When tetragonal GaRh$_2$Ta (space group P4/mmm) is calculated with r²SCAN+SOC, the density of states within about 0.4 eV of the Fermi level is 0.456 states/eV per atom.